First-principles data

1. MgSe<sub>4</sub>SiTl<sub>2</sub> [I-42m]: LDA atomic volume 24.5 Å3/atom
2. CdI<sub>6</sub>Sr<sub>2</sub> [P-31m]: LDA atomic volume 39.4 Å3/atom
3. Ag<sub>2</sub>MnSnTe<sub>4</sub> [I-42m]: r2SCAN+rVV10 atomic volume 32.4 Å3/atom
4. Pt<sub>2</sub>Se<sub>3</sub>Te [P3m1]: r2SCAN+D3(BJ) atomic volume 21.7 Å3/atom